RPBE//rev-vdW-DF2 run on surface dissociation step O2(ad) → 2 O(ad) on ruthenium(10-15) with a pre-existing oxygen coverage of 8.9 atoms per nm², surface cell area 1.35 nm² (remark: the layer rearranges into a higher form than its reference, and a lower one may exist; the search may have missed a lower arrangement of the layer) finished: activation barrier from the adsorbed reactant = 0.42 eV, reverse activation barrier from the separately adsorbed products = 2.22 eV, energy of the transition state less that on the clean surface, both relative to the gas = 1.95 eV
r²SCAN+rVV10//rev-vdW-DF2 run on reaction Mo((CH3)3CN)2(N(CH3)2)2* → Mo((CH3)3CN)2(N(CH3)2)* + N(CH3)2* on Mo(110) precovered with 9.1 H per nm², surface cell area 1.75 nm² (remark: the same calculation in rev-vdW-DF2 missed its lab check on clean surfaces' barriers) finished: activation barrier from the adsorbed reactant = 0.72 eV, energy of the transition state relative to the gas-phase reactant = -4.08 eV, energy of the transition state less that on the clean surface, both relative to the gas = 0.46 eV